r2SCAN gives EuBiVO5 (space group P-1) a magnetisation of 0.66 T and a spin polarisation at Fermi level of 100 %.
r2SCAN predicts that Y4Pd3 (space group R-3m) has a volume of 24.0 Å³ per atom.